DFT results

Crystal; Symmetry; System; Theory; Calculated band gap E_g [eV]
Hg4ZnSe2Te3; Imm2; (100) surface, 8.9 Å film; DFT-HSE06; 1.21
Sc3RhNi2; P4/mmm; (110) surface, 6.6 Å film; DFT-HSE06; 0.00
Mg3La; -; (0001) film, about 8 Å thick, with Cd for the outermost La; DFT-HSE06; 0.00
(010) Pt5NiGeSi2 surface; Amm2, orthorhombic; film thickness 11.5 Å; DFT-PBEsol; 0.00